r²SCAN gives substitutional Mo on the Ta site (Mo_Ta) (site 3 of 3) in Ta₅NbC₆ (Pmmm) (20% Mo) a DOS within ~0.4 eV of EF of 0.372 states/eV per atom. r²SCAN+rVV10 predicts that a (010) slab of TiSi (Cmmm) (12.6 Å film) has a workfunction of 3.6 eV. HSE06@PBE predicts that Li₂NbBiO₆ (R3) (remark: doubtful) has a calculated largest energy gap near the Fermi level of 2.937 eV. LDA predicts that BiSb₃Te₆ (Pm) has a mean atomic volume of 32 A^3/atom.